First-principles data

Q: What does r²SCAN shifted to the HSE06 gap give for Bi2 Ca1 O9 P2 [Pnma]?
A: The zero-frequency electronic refractive index is 1.92, the ε<sub>inf</sub> is 3.68, the 589 nm refractive index is 1.96, the long-wavelength refractive-index anisotropy is 0.083, the birefringence at 589 nm is 0.087 and the Abbe number is 29.

Task: estimate the r²SCAN shifted to the HSE06 gap result for Co1 N4 Sr1 Zr2 [Cmcm].
Answer: zero-frequency electronic refractive index 3.50, ε<sub>inf</sub> 12.3, 589 nm refractive index 2.88, long-wavelength refractive-index anisotropy 0.569, birefringence at 589 nm 1.047 and photon energy at which the direct absorption coefficient reaches 1 μm⁻¹ 1.33 eV

Q: What does r²SCAN+rVV10 shifted to the HSE06 gap give for Br1 Cd1 Cl2 Rb1 [P4/mmm]?
A: The zero-frequency electronic refractive index is 1.80, the ε<sub>inf</sub> is 3.23, the 589 nm refractive index is 1.84, the long-wavelength refractive-index anisotropy is 0.040, the birefringence at 589 nm is 0.050 and the Abbe number is 25.

Q: What does r²SCAN shifted to the HSE06 gap give for F8 In1 Na2 Zn1 [P2/m]?
A: The zero-frequency electronic refractive index is 1.63, the ε<sub>inf</sub> is 2.67, the 589 nm refractive index is 2.14, the long-wavelength refractive-index anisotropy is 0.210, the birefringence at 589 nm is 0.296 and the photon energy at which the direct absorption coefficient reaches 1 μm⁻¹ is 1.88 eV.

Task: estimate the r²SCAN+rVV10 shifted to the HSE06 gap result for I1 La1 P1 [C2/m].
Answer: zero-frequency electronic refractive index 2.54, ε<sub>inf</sub> 6.45, 589 nm refractive index 2.87, long-wavelength refractive-index anisotropy 0.136, birefringence at 589 nm 0.253 and photon energy at which the direct absorption coefficient reaches 1 μm⁻¹ 1.94 eV

Task: estimate the r²SCAN+U+rVV10 shifted to the HSE06 gap result for Rb2NaVBr6 [Fm-3m].
Answer: zero-frequency electronic refractive index 1.83, ε<sub>inf</sub> 3.34, 589 nm refractive index 1.90, photon energy at which the direct absorption coefficient reaches 1 μm⁻¹ 2.65 eV, calculated excess of the optical onset over the energy gap 0.07 eV and photon energy at which the direct absorption coefficient reaches 10 μm⁻¹ 4.41 eV

Task: estimate the r²SCAN shifted to the HSE06 gap result for PdAs<sub>2</sub>O<sub>6</sub> (palladium metaarsenate) [P-31m].
Answer: zero-frequency electronic refractive index 2.13, ε<sub>inf</sub> 4.52, 589 nm refractive index 2.22, long-wavelength refractive-index anisotropy 0.050, birefringence at 589 nm 0.086 and Abbe number 14

Task: estimate the r²SCAN shifted to the HSE06 gap result for Ac3Al5SnO14 [P321].
Answer: zero-frequency electronic refractive index 1.79, ε<sub>inf</sub> 3.22, 589 nm refractive index 1.81, long-wavelength refractive-index anisotropy 0.012, birefringence at 589 nm 0.014 and Abbe number 56

Q: What does r²SCAN+U shifted to the HSE06 gap give for F12 K4 Mn3 [I4<sub>1</sub>/amd]?
A: The zero-frequency electronic refractive index is 1.52, the ε<sub>inf</sub> is 2.31, the 589 nm refractive index is 1.56, the long-wavelength refractive-index anisotropy is 0.116, the birefringence at 589 nm is 0.190 and the Abbe number is 12.

Q: What does r²SCAN shifted to the HSE06 gap give for As4 Ba3 O19 U2 [C2/c]?
A: The zero-frequency electronic refractive index is 1.78, the ε<sub>inf</sub> is 3.17, the 589 nm refractive index is 1.81, the long-wavelength refractive-index anisotropy is 0.080, the birefringence at 589 nm is 0.077 and the Abbe number is 42.

Q: What does r²SCAN shifted to the HSE06 gap+SOC give for Cs1 Na1 Po1 [P4/nmm]?
A: The zero-frequency electronic refractive index is 2.24, the ε<sub>inf</sub> is 5.00, the 589 nm refractive index is 2.51, the long-wavelength refractive-index anisotropy is 0.006, the birefringence at 589 nm is 0.032 and the photon energy at which the direct absorption coefficient reaches 1 μm⁻¹ is 1.67 eV.

Q: What does r²SCAN+rVV10 shifted to the HSE06 gap give for Cl4 Cs2 F2 Nb1 [C2/m]?
A: The zero-frequency electronic refractive index is 1.68, the ε<sub>inf</sub> is 2.83, the 589 nm refractive index is 1.71, the long-wavelength refractive-index anisotropy is 0.074, the birefringence at 589 nm is 0.088 and the photon energy at which the direct absorption coefficient reaches 1 μm⁻¹ is 3.18 eV.

Task: estimate the r²SCAN shifted to the HSE06 gap result for Fe1 Ga1 H6 Na1 [P312].
Answer: zero-frequency electronic refractive index 1.99, ε<sub>inf</sub> 3.95, 589 nm refractive index 2.05, long-wavelength refractive-index anisotropy 0.269, birefringence at 589 nm 0.311 and Abbe number 22

Task: estimate the r²SCAN+U shifted to the HSE06 gap result for F15 Ti1 Zr3 [C2/c].
Answer: zero-frequency electronic refractive index 1.61, ε<sub>inf</sub> 2.58, 589 nm refractive index 1.62, long-wavelength refractive-index anisotropy 0.004, birefringence at 589 nm 0.003 and Abbe number 54

Task: estimate the r²SCAN shifted to the HSE06 gap+SOC result for Bi1 Cl2 La1 O2 [P4mm].
Answer: zero-frequency electronic refractive index 2.20, ε<sub>inf</sub> 4.85, 589 nm refractive index 2.28, long-wavelength refractive-index anisotropy 0.104, birefringence at 589 nm 0.117 and Abbe number 19

Task: estimate the r²SCAN shifted to the HSE06 gap result for Am2 O8 P2 Sr1 [R-3m].
Answer: zero-frequency electronic refractive index 1.97, ε<sub>inf</sub> 3.90, 589 nm refractive index 2.08, long-wavelength refractive-index anisotropy 0.070, birefringence at 589 nm 0.128 and photon energy at which the direct absorption coefficient reaches 1 μm⁻¹ 2.81 eV

Task: estimate the r²SCAN+rVV10 shifted to the HSE06 gap result for C<sub>12</sub>H<sub>20</sub>O<sub>4</sub> [P2<sub>1</sub>].
Answer: zero-frequency electronic refractive index 1.61, ε<sub>inf</sub> 2.59, 589 nm refractive index 1.62, long-wavelength refractive-index anisotropy 0.036, birefringence at 589 nm 0.036 and Abbe number 73

Q: What does r²SCAN shifted to the HSE06 gap give for Li6 O7 Ti2 [P-1]?
A: The zero-frequency electronic refractive index is 1.94, the ε<sub>inf</sub> is 3.76, the 589 nm refractive index is 1.99, the long-wavelength refractive-index anisotropy is 0.054, the birefringence at 589 nm is 0.057 and the Abbe number is 29.

Task: estimate the r²SCAN shifted to the HSE06 gap result for F7 Hg1 Tl1 Zr1 [Cmcm].
Answer: zero-frequency electronic refractive index 1.64, ε<sub>inf</sub> 2.70, 589 nm refractive index 1.66, long-wavelength refractive-index anisotropy 0.018, birefringence at 589 nm 0.021 and Abbe number 45

Task: estimate the r²SCAN+rVV10 shifted to the HSE06 gap result for As1 Ca2 Cd1 P1 [Cmc2<sub>1</sub>].
Answer: zero-frequency electronic refractive index 2.96, ε<sub>inf</sub> 8.74, 589 nm refractive index 3.57, long-wavelength refractive-index anisotropy 0.090, birefringence at 589 nm 0.301 and photon energy at which the direct absorption coefficient reaches 1 μm⁻¹ 2.04 eV

Task: estimate the r²SCAN+rVV10 shifted to the HSE06 gap result for C<sub>14</sub>H<sub>14</sub>N<sub>4</sub>O<sub>4</sub> [P-1].
Answer: zero-frequency electronic refractive index 1.78, ε<sub>inf</sub> 3.18, 589 nm refractive index 1.84, long-wavelength refractive-index anisotropy 0.487, birefringence at 589 nm 0.568 and Abbe number 16

Task: estimate the r²SCAN shifted to the HSE06 gap result for H6 Na4 Os1 [R-3c].
Answer: zero-frequency electronic refractive index 1.88, ε<sub>inf</sub> 3.52, 589 nm refractive index 1.94, long-wavelength refractive-index anisotropy 0.017, birefringence at 589 nm 0.021 and Abbe number 18

Q: What does r²SCAN+rVV10 shifted to the HSE06 gap give for Sb1 Sc1 Se3 [P2<sub>1</sub>/m]?
A: The zero-frequency electronic refractive index is 3.16, the ε<sub>inf</sub> is 9.96, the 589 nm refractive index is 3.72, the long-wavelength refractive-index anisotropy is 0.345, the birefringence at 589 nm is 0.593 and the photon energy at which the direct absorption coefficient reaches 1 μm⁻¹ is 1.73 eV.

Q: What does r²SCAN+U+rVV10 shifted to the HSE06 gap give for Cs3KMn2Br8 [P-3m1]?
A: The zero-frequency electronic refractive index is 1.68, the ε<sub>inf</sub> is 2.83, the 589 nm refractive index is 1.71, the long-wavelength refractive-index anisotropy is 0.041, the birefringence at 589 nm is 0.044 and the Abbe number is 34.